Calculated properties

compound	symmetry	system	method	remark	result
wurtzite AlN	P6_3mc, #186	point defect Cr_Al, total magnetization (μB): 1 for q = +2, 2 for q = +1	r2SCAN	such values missed their lab check	Franck–Condon relaxation energy in charge state +2 after a vertical transition from charge state +1 0.61 eV; SHR in charge state +2, from the geometry of charge state +1 6.8; effective harmonic phonon energy of the q = +2 potential energy curve in the +2/+1 configuration coordinate diagram 81 meV; Franck–Condon relaxation energy in charge state +1 after a vertical transition from charge state +2 0.66 eV; SHR in charge state +1, from the geometry of charge state +2 7.4; effective harmonic phonon energy of the q = +1 potential energy curve in the +2/+1 configuration coordinate diagram 82 meV
H at an interstitial site in a-SnO2	-	averaged over sites	HSE06 (relaxed in HSE06) + transition-state theory with r2SCAN prefactors	a learned potential made the glass; not checked against measurements; only 6 of 18 sites gave a value; in r2SCAN it would probably ionise first at some sites	log10(rate/s⁻¹) at T = 100 °C, metal-bound H hopping to another metal by the lowest-barrier path, charge -1 2.0; log10(rate/s⁻¹) at T = 250 °C, metal-bound H hopping to another metal by the lowest-barrier path, charge -1 5.0; log10(rate/s⁻¹) at T = 400 °C, metal-bound H hopping to another metal by the lowest-barrier path, charge -1 6.7
clean monoclinic HfO2(001) slab	-	Si atom (in C3H10NSi; bonded to N and 3 C) of reacted SiMe3(NHSiMe3) (split into C3H10NSi (on Hf) and C3H9Si (on O)), coverage = 0.95/nm2	r2SCAN ΔSCF on r2SCAN+rVV10 geometries	not checked against measurements; the surface is metastable, as it has a lower form; other products may be lower	ΔBE(Si 2p3/2) relative to Si bonded to N and 3 C in gas-phase SiMe3(NHSiMe3) -0.17 eV; initial-state part of the Si 2p3/2 shift (relative to Si bonded to N and 3 C in gaseous SiMe3(NHSiMe3)) 0.91 eV; final-state (screening) part of the Si 2p3/2 shift (relative to Si bonded to N and 3 C in gaseous SiMe3(NHSiMe3)) -1.08 eV
gas-phase ion-pair formation e⁻ + BMe2(NEt2) → BMe(NEt2)⁺ + CH3⁻ + e⁻	-	-	CCSD(T)//ωB97X-D3(BJ)	not checked against measurements	thermodynamic threshold energy at 0 K 9.75 eV
SiH3N(CH3)2* dissociation into SiH2N(CH3)2* and H* on Si-terminated TaSi2(10-12) with 6.5 preadsorbed I atoms per nm²	-	surface cell area 1.53 nm²	r2SCAN+rVV10//rev-vdW-DF2	the same calculation in rev-vdW-DF2 missed its lab check on clean surfaces' barriers; the surface itself rearranges; the search may have missed a lower arrangement of the layer; it binds differently on the clean surface	ETS(covered) − ETS(clean), both relative to the gas phase 3.20 eV
In0.5Ga0.5As(110) + 11.0 Cl/nm² (adsorbed on the bare surface)	-	removal of one surface atom as AsCl3(g), 1.46 nm² surface cell	r2SCAN+rVV10	not checked against measurements; a rebuilt layer, which a real surface needn't reach; an upper bound; the alloy is an ordered stand-in	removal energy at the easiest site found, with any ligands taken from the surface 2.39 eV
adsorbate-free α-Al2O3(0001)	-	ordered monolayer of the thiol C12H23F3S (R-SH → RS* + H*, R = 12,12,12-trifluorododecyl, H* on a surface anion)	rev-vdW-DF2	this kind of calculation missed its lab check; at one density or more, protons moved, so the layer isn't quite the equation's product; at one density or more, includes a rearrangement of the surface; at one density or more, a surface atom has sunk, which raises the work function, and another form may be as low	molecular areal density of lowest energy per molecule (candidates 2.56, 3.41 and 3.83) 3.83 molecules/nm²
amorphous ternary oxide containing indium and gallium in a mole ratio of 1 to 5	-	Ga atom (bonded to 4 O; 2.31 Å from the defect) at interstitial H (charge -1; as a hydroxyl; nearest metals Ga at 2.2 Å, Ga at 2.3 Å, In at 2.7 Å, Ga at 3.3 Å and Ga at 3.6 Å)	r2SCAN	not checked against measurements; a learned potential made the glass; the structure isn't a minimum in HSE06; it may ionize in a larger cell; metals trap two of the electrons, and in HSE06 such forms are almost never as stable as charge +1; without the cell's charged background, about 0.2 eV higher per unit of positive charge; with the core hole its sign may differ	Ga 1s XPS binding energy shift (initial-state approximation) referenced to the mean of all Ga sites in the defect-free film 0.03 eV; initial-state chemical shift of the Ga 1s XPS binding energy from the same atom's defect-free value 0.01 eV
amorphous ternary oxide containing indium and zinc in a mole ratio of 1 to 5	-	Zn atom (bonded to 4 O; 3.68 Å from the defect) at interstitial H (charge -1; as a hydroxyl; nearest metals Zn at 2.3 Å, Zn at 2.3 Å, Zn at 2.5 Å, Zn at 2.5 Å and In at 2.6 Å)	r2SCAN	such values missed their lab check; a learned potential made the glass; it may ionize in a larger cell; metals trap two of the electrons, and in HSE06 such forms are almost never as stable as charge +1	⁶⁷Zn NQCC (C_Q) 18.6 MHz; electric-field-gradient (EFG) asymmetry η 0.46
amorphous ternary oxide containing gallium and zinc in a mole ratio of 1 to 5	-	O atom (bonded to 4 Zn; 2.99 Å from the defect) at an O vacancy (charge +2; the missing O was bonded to 4 Zn; nearest metals Zn at 2.1 Å, Zn at 2.6 Å, Zn at 2.7 Å, Zn at 2.8 Å and Zn at 3.4 Å)	r2SCAN	such values missed their lab check; a learned potential made the glass; the sign means little, as η is near 1	¹⁷O quadrupolar coupling constant C_Q 1.34 MHz; electric-field-gradient (EFG) asymmetry η 1
α-quartz SiO2(10-10) with 7.6 vicinal silanols per nm²	-	etch step (*O)SiF3 + HF(g) → *OH + SiF4(g) (HF breaking the last Si-O back bond, with a neighbouring group of the surface as the proton's relay; once the site has reacted with 2 HF), 1.31 nm² cell	rev-vdW-DF2//r2SCAN+rVV10	not checked against measurements; other bonds change too	reaction energy from separated reactants to separated products -0.03 eV; reaction energy before product desorption (relative to isolated reactants) -0.29 eV
vitreous MgSiO3	-	reaction Si-O + HBr → Si-Br + H-O of one molecule with one Si-O bond, at one 1.64 Å bond between the attacked Si (bonded to 4 O) and the leaving O (bonded to 1 Si and 2 Mg, at 116° and 134° to the bond), selected for its low transition state	PBE0-D3(BJ) on r2SCAN+rVV10 geometries	a learned potential made the glass	computed zone-center band gap of the bare supercell before adding the molecule 6.20 eV; computed zone-centre energy gap of the cell before the neighbouring molecule reacts 6.26 eV; computed Γ-point band gap of the product supercell 6.19 eV